1. CuAl2-type Fe₂B, (101) facet, outermost layer Fe, subsurface B: r2SCAN surface energy per unit area 2.63 J m-2
2. RbF·H2O [Pnma], (100) surface, ending in O over 2 H: r2SCAN surface energy per unit area 0.25 J m-2
3. Sc₅Rh₂In₄ [Pbam], (010) facet, outermost layer half a plane of Sc, subsurface In: r2SCAN surface energy per unit area 1.36 J m-2
4. Sr₃SiO₅ [P4/ncc], (100) facet, outermost layer Sr, subsurface O: r2SCAN surface energy per unit area 1.01 J m-2
5. MnAuSb [F-43m], (110) surface, ending in MnAuSb over MnAuSb: r2SCAN surface energy per unit area 0.70 J m-2
6. LaIr₂Ga₂ [I4/mmm], (101) facet, outermost layer half a plane of La, subsurface Ir: r2SCAN surface energy per unit area 1.70 J m-2
7. BaCaVO(PO₄)₂ [P2₁/c], (100) facet, outermost layer half a plane of O, subsurface half a plane of O and O: r2SCAN+U surface energy per unit area 0.86 J m-2
8. Fe₅Ir [Cmmm], (110) facet, outermost layer half a plane of Fe, subsurface Fe, Fe and Ir: r2SCAN surface energy per unit area 2.61 J m-2
9. CrF₃ [R3̄c], (112̄0) facet, outermost layer 2 F, subsurface F: r2SCAN+U surface energy per unit area 1.16 J m-2
10. Pr₃AsS₅Cl₂ [Cc], (010) facet, outermost layer half a plane of S, subsurface 2 Cl, As, 3 Pr, half a plane of S and 3 S: r2SCAN surface energy per unit area 0.48 J m-2
11. Sr(OH)2 [Pnma], (101) surface, ending in half a plane of O over 2 H: r2SCAN surface energy per unit area 0.33 J m-2
12. K₄Ru₂OCl₁₀ [I4/mmm], (001) facet, outermost layer half a plane of K, subsurface Cl: r2SCAN+rVV10 surface energy per unit area 0.30 J m-2